DFT results

a-Ga$_{2}$O$_{3}$, Ga atom (bonded to 4 O; 3.83 Å from the defect) at an O vacancy holding one H (charge +1; as H on metal; the missing O was bonded to 3 Ga; nearest metals Ga at 1.7 Å, Ga at 1.9 Å, Ga at 2.3 Å, Ga at 3.0 Å and Ga at 3.7 Å) / r²SCAN (remark: not checked against measurements; a learned potential made the glass; without the cell's charged background, about 0.2 eV higher per unit of positive charge; with the core hole its sign may differ) / ΔE$_{B}$(Ga 1s, initial state) with respect to the pristine-film Ga average 0.24 eV / Ga 1s binding energy shift in the initial-state approximation, relative to the same atom without the defect 0.33 eV
amorphous GaZnO_x (Ga/Zn = 1/2), Ga atom (neighbours O at 1.83, 1.87, 1.89 and 1.93 Å; nearest metal Zn at 2.76 Å), defect-free, quenched sample 7 / r²SCAN (remark: not checked against measurements; a learned potential made the glass) / ΔE$_{B}$(Ga 1s, initial state) with respect to the pristine-film Ga average 0.45 eV
amorphous InGaO_x (In/Ga = 1/1), Ga atom (bonded to 4 O; to 5 O without the defect; 3.06 Å from the defect) at interstitial H (charge -1; as H on metal; nearest metals In at 1.8 Å, In at 2.0 Å, Ga at 3.1 Å, Ga at 3.5 Å and Ga at 3.7 Å) / r²SCAN (remark: not checked against measurements; a learned potential made the glass; usually not the lowest form at this charge; without the cell's charged background, about 0.2 eV higher per unit of positive charge; with the core hole its sign may differ) / ΔE$_{B}$(Ga 1s, initial state) with respect to the pristine-film Ga average -0.09 eV / Ga 1s binding energy shift in the initial-state approximation, relative to the same atom without the defect -0.14 eV
amorphous InGaO_x (In/Ga = 3/1), Ga atom (bonded to 4 O; 3.02 Å from the defect) at an O vacancy holding two H (charge 0; as two H on metals; the missing O was bonded to 2 In and 2 Ga; nearest metals Ga at 1.8 Å, In at 2.3 Å, Ga at 2.5 Å, In at 2.6 Å and Ga at 3.5 Å) / r²SCAN (remark: not checked against measurements; a learned potential made the glass; with the core hole its sign may differ) / ΔE$_{B}$(Ga 1s, initial state) with respect to the pristine-film Ga average 0.02 eV / Ga 1s binding energy shift in the initial-state approximation, relative to the same atom without the defect -0.25 eV
amorphous multicomponent oxide with In, Ga and Zn cations in a mole ratio of 1:2:1, Ga atom (bonded to 5 O; 3.73 Å from the defect) at interstitial H (charge -1; as H on metal; nearest metals In at 1.7 Å, Ga at 1.8 Å, Ga at 2.5 Å, Zn at 3.1 Å and Ga at 3.4 Å) / r²SCAN (remark: not checked against measurements; a learned potential made the glass; usually not the lowest form at this charge; includes a lasting rearrangement of the glass; without the cell's charged background, about 0.2 eV higher per unit of positive charge; with the core hole its sign may differ) / ΔE$_{B}$(Ga 1s, initial state) with respect to the pristine-film Ga average -0.29 eV / Ga 1s binding energy shift in the initial-state approximation, relative to the same atom without the defect 0.08 eV
amorphous multicomponent oxide with In, Ga and Zn cations in a mole ratio of 3:2:1, Ga atom (with a share of the trapped electrons; neighbours O at 1.85, 1.90 and 1.95 Å; nearest metal Ga at 2.44 Å; 1.77 Å from the defect) at an O vacancy (charge 0; the missing O was bonded to 2 In and 2 Ga; nearest metals Ga at 1.7 Å, Ga at 1.8 Å, In at 2.0 Å, In at 2.4 Å and In at 3.5 Å) / r²SCAN (remark: not checked against measurements; a learned potential made the glass; includes a lasting rearrangement of the glass; with the core hole its sign may differ) / ΔE$_{B}$(Ga 1s, initial state) with respect to the pristine-film Ga average 0.50 eV / Ga 1s binding energy shift in the initial-state approximation, relative to the same atom without the defect 0.25 eV
amorphous multicomponent oxide with In, Ga and Zn cations in a mole ratio of 2:1:3, Ga atom (bonded to 4 O; to 5 O without the defect; 2.95 Å from the defect) at interstitial H (charge -1; as a hydroxyl; nearest metals Zn at 2.5 Å, Zn at 2.6 Å, In at 2.8 Å, Ga at 3.0 Å and In at 3.2 Å) / r²SCAN (remark: not checked against measurements; a learned potential made the glass; it may ionize in a larger cell; metals trap two of the electrons, and in HSE06 such forms are almost never as stable as charge +1; includes a lasting rearrangement of the glass; without the cell's charged background, about 0.2 eV higher per unit of positive charge; with the core hole its sign may differ) / ΔE$_{B}$(Ga 1s, initial state) with respect to the pristine-film Ga average 0.26 eV / Ga 1s binding energy shift in the initial-state approximation, relative to the same atom without the defect 0.37 eV
amorphous GaZnO_x (Ga/Zn = 5/1), Ga atom (bonded to 5 O; 3.66 Å from the defect) at an O vacancy holding one H (charge -1; as H on metal; the missing O was bonded to 3 Ga; nearest metals Ga at 1.5 Å, Ga at 1.5 Å, Ga at 1.8 Å, Ga at 3.3 Å and Ga at 3.5 Å) / r²SCAN (remark: not checked against measurements; a learned potential made the glass; metals trap two of the electrons; without the cell's charged background, about 0.2 eV higher per unit of positive charge; with the core hole its sign may differ) / ΔE$_{B}$(Ga 1s, initial state) with respect to the pristine-film Ga average 0.08 eV / Ga 1s binding energy shift in the initial-state approximation, relative to the same atom without the defect -0.03 eV
amorphous InGaO_x (In/Ga = 1/5), Ga atom (bonded to 5 O; 3.90 Å from the defect) at an O vacancy with one H 2.2 Å away (charge -1; as H on metal; the missing O was bonded to 3 Ga; the metals nearest to the vacant site are Ga at 1.5 Å, Ga at 1.6 Å, Ga at 2.2 Å, In at 3.2 Å and Ga at 3.4 Å) / r²SCAN (remark: not checked against measurements; a learned potential made the glass; metals trap two of the electrons, and in HSE06 such forms are almost never as stable as charge +1; without the cell's charged background, about 0.2 eV higher per unit of positive charge; with the core hole its sign may differ) / ΔE$_{B}$(Ga 1s, initial state) with respect to the pristine-film Ga average 0.34 eV / Ga 1s binding energy shift in the initial-state approximation, relative to the same atom without the defect -0.01 eV
amorphous GaZnO_x (Ga/Zn = 1/5), Ga atom (bonded to 4 O; 3.04 Å from the defect) at an O vacancy holding one H (charge -1; as H on metal; the missing O was bonded to 4 Zn; nearest metals Zn at 1.6 Å, Zn at 1.8 Å, Zn at 1.8 Å, Zn at 2.5 Å and Zn at 3.4 Å) / r²SCAN (remark: not checked against measurements; a learned potential made the glass; metals trap two of the electrons, and in HSE06 such forms are almost never as stable as charge +1; without the cell's charged background, about 0.2 eV higher per unit of positive charge; with the core hole its sign may differ) / ΔE$_{B}$(Ga 1s, initial state) with respect to the pristine-film Ga average 0.09 eV / Ga 1s binding energy shift in the initial-state approximation, relative to the same atom without the defect 0.01 eV
amorphous GaZnO_x (Ga/Zn = 1/1), Ga atom (bonded to 4 O; 3.57 Å from the defect) at an O vacancy (charge 0; the missing O was bonded to 1 Ga and 3 Zn; nearest metals Zn at 1.4 Å, Zn at 1.8 Å, Zn at 2.1 Å, Ga at 2.2 Å and Ga at 3.5 Å) / r²SCAN (remark: not checked against measurements; a learned potential made the glass; with the core hole its sign may differ) / ΔE$_{B}$(Ga 1s, initial state) with respect to the pristine-film Ga average 0.06 eV / Ga 1s binding energy shift in the initial-state approximation, relative to the same atom without the defect -0.08 eV
amorphous Ga-Zn oxide (Ga:Zn = 2:1), Ga atom (bonded to 4 O; 3.57 Å from the defect) at an O vacancy holding one H (charge +1; as H on metal; the missing O was bonded to 2 Ga and 1 Zn; nearest metals Ga at 1.7 Å, Zn at 1.8 Å, Ga at 3.0 Å, Zn at 3.3 Å and Ga at 3.5 Å) / r²SCAN (remark: not checked against measurements; a learned potential made the glass; without the cell's charged background, about 0.2 eV higher per unit of positive charge; with the core hole its sign may differ) / ΔE$_{B}$(Ga 1s, initial state) with respect to the pristine-film Ga average -0.28 eV / Ga 1s binding energy shift in the initial-state approximation, relative to the same atom without the defect -0.08 eV
amorphous multicomponent oxide with In, Ga and Zn cations in a mole ratio of 1:4:1, Ga atom (bonded to 4 O; 3.48 Å from the defect) (the lower in shift of 2 such) at an O vacancy (charge +2; the missing O was bonded to 3 Ga; nearest metals Ga at 2.4 Å, Ga at 2.7 Å, Ga at 2.9 Å, Ga at 3.3 Å and Ga at 3.5 Å) / r²SCAN (remark: not checked against measurements; a learned potential made the glass; without the cell's charged background, about 0.2 eV higher per unit of positive charge; with the core hole its sign may differ) / ΔE$_{B}$(Ga 1s, initial state) with respect to the pristine-film Ga average -0.14 eV / Ga 1s binding energy shift in the initial-state approximation, relative to the same atom without the defect 0.01 eV
amorphous In-Ga oxide (In:Ga = 1:2), Ga atom (bonded to 5 O; 3.49 Å from the defect) at an O vacancy (charge +2; the missing O was bonded to 1 In and 2 Ga; nearest metals Ga at 2.1 Å, Ga at 2.4 Å, Ga at 2.8 Å, In at 3.2 Å and Ga at 3.4 Å) / r²SCAN (remark: not checked against measurements; a learned potential made the glass; includes a lasting rearrangement of the glass; without the cell's charged background, about 0.2 eV higher per unit of positive charge; with the core hole its sign may differ) / ΔE$_{B}$(Ga 1s, initial state) with respect to the pristine-film Ga average 0.37 eV / Ga 1s binding energy shift in the initial-state approximation, relative to the same atom without the defect -0.01 eV
amorphous In-Ga-Zn oxide (In:Ga:Zn = 2:3:1), Ga atom (bonded to 4 O; 3.57 Å from the defect) at interstitial H (charge -1; as H on metal; nearest metals Zn at 1.7 Å, Zn at 2.0 Å, In at 2.4 Å, In at 2.8 Å and Ga at 3.6 Å) / r²SCAN (remark: not checked against measurements; a learned potential made the glass; usually not the lowest form at this charge; includes a lasting rearrangement of the glass; without the cell's charged background, about 0.2 eV higher per unit of positive charge; with the core hole its sign may differ) / ΔE$_{B}$(Ga 1s, initial state) with respect to the pristine-film Ga average -0.26 eV / Ga 1s binding energy shift in the initial-state approximation, relative to the same atom without the defect -0.08 eV
amorphous InGaO_x (In/Ga = 2/1), Ga atom (bonded to 5 O; 2.93 Å from the defect) at interstitial H (charge +1; as a hydroxyl; nearest metals In at 2.4 Å, In at 2.4 Å, In at 2.7 Å, Ga at 2.7 Å and Ga at 2.9 Å) / r²SCAN (remark: not checked against measurements; a learned potential made the glass; without the cell's charged background, about 0.2 eV higher per unit of positive charge; with the core hole its sign may differ) / ΔE$_{B}$(Ga 1s, initial state) with respect to the pristine-film Ga average 0.04 eV / Ga 1s binding energy shift in the initial-state approximation, relative to the same atom without the defect 0.11 eV
amorphous multicomponent oxide with In, Ga and Zn cations in a mole ratio of 5:1:6, Ga atom (bonded to 4 O; 3.85 Å from the defect) at interstitial H (charge -1; as H on metal; nearest metals In at 1.9 Å, In at 2.1 Å, Zn at 2.7 Å, Zn at 2.9 Å and In at 3.1 Å) / r²SCAN (remark: not checked against measurements; a learned potential made the glass; usually not the lowest form at this charge; without the cell's charged background, about 0.2 eV higher per unit of positive charge; with the core hole its sign may differ) / ΔE$_{B}$(Ga 1s, initial state) with respect to the pristine-film Ga average -0.10 eV / Ga 1s binding energy shift in the initial-state approximation, relative to the same atom without the defect 0.04 eV
amorphous multicomponent oxide with In, Ga and Zn cations in a mole ratio of 1:3:2, Ga atom (bonded to 4 O; 3.64 Å from the defect) at interstitial H (charge -1; as a hydroxyl; nearest metals Ga at 2.5 Å, Zn at 2.5 Å, Zn at 2.6 Å, Ga at 2.7 Å and In at 2.9 Å) / r²SCAN (remark: not checked against measurements; a learned potential made the glass; metals trap two of the electrons, and in HSE06 such forms are almost never as stable as charge +1; includes a lasting rearrangement of the glass; without the cell's charged background, about 0.2 eV higher per unit of positive charge; with the core hole its sign may differ) / ΔE$_{B}$(Ga 1s, initial state) with respect to the pristine-film Ga average 0.26 eV / Ga 1s binding energy shift in the initial-state approximation, relative to the same atom without the defect 0.19 eV
amorphous multicomponent oxide with In, Ga and Zn cations in a mole ratio of 1:1:2, Ga atom (bonded to 4 O; 3.89 Å from the defect) (the higher in shift of 2 such) at an O vacancy holding one H (charge +1; as H on metal; the missing O was bonded to 1 In and 2 Zn; nearest metals Zn at 1.9 Å, Zn at 1.9 Å, In at 2.8 Å, Ga at 3.2 Å and Ga at 3.4 Å) / r²SCAN (remark: not checked against measurements; a learned potential made the glass; without the cell's charged background, about 0.2 eV higher per unit of positive charge; with the core hole its sign may differ) / ΔE$_{B}$(Ga 1s, initial state) with respect to the pristine-film Ga average -0.14 eV / Ga 1s binding energy shift in the initial-state approximation, relative to the same atom without the defect -0.12 eV
amorphous In-Ga-Zn oxide (In:Ga:Zn = 10:1:1), Ga atom (bonded to 4 O; 3.40 Å from the defect) at an O vacancy with one H 2.5 Å away (charge -1; as H on metal; the missing O was bonded to 3 In and 1 Ga; the metals nearest to the vacant site are Ga at 1.6 Å, In at 2.1 Å, In at 2.2 Å, In at 2.4 Å and In at 3.6 Å) / r²SCAN (remark: not checked against measurements; a learned potential made the glass; the structure isn't a minimum in HSE06; metals trap two of the electrons, and in HSE06 such forms are almost never as stable as charge +1; without the cell's charged background, about 0.2 eV higher per unit of positive charge; with the core hole its sign may differ) / ΔE$_{B}$(Ga 1s, initial state) with respect to the pristine-film Ga average 0.12 eV / Ga 1s binding energy shift in the initial-state approximation, relative to the same atom without the defect -0.26 eV